Simulation summary

A neutral S-site vacancy (VS) in GdFeO3-type barium zirconium trisulfide (μ_S at the S-rich limit) was studied in r2SCAN+rVV10, where its E_form equals 3.3 eV. A neutral In vacancy in Y2Ag2In in P4/mbm (In-rich) was studied in r2SCAN, where its E_form equals 2.4 eV. A neutral Zn-site vacancy (VZn) in cubic Cu₆Zn₇Al₄Se₁₆ in I4̄3m, #217 (μ_Zn at the Zn-rich limit) was studied in r2SCAN, where its E_form equals 0.0 eV. Within r2SCAN, a neutral O-site vacancy (VO) in magnesium metasilicate post-perovskite (μ_O at the O-rich limit) is found to have an E_form of 6.7 eV. Within r2SCAN, a neutral N-site vacancy (VN) in hexagonal Sc₂ZrN in P6₃/mmc, #194 (μ_N at the N-rich limit) is found to have an E_form of 4.6 eV. Within HSE06, a neutral O-site vacancy (VO) in tetragonal RbTaTeO₆ in P4₁22, #91 (μ_O at the O-rich limit) is found to have an E_form of 2.3 eV. Within r2SCAN, a neutral O-site vacancy (VO) in cubic Cu₃Ta₄O₁₂ in Im3̄, #204 (μ_O at the O-rich limit) is found to have an E_form of 4.9 eV. A neutral Se vacancy in Sr3LaAsTe2Se in R3m (Se-rich) was studied in r2SCAN+rVV10, where its E_form equals 5.2 eV.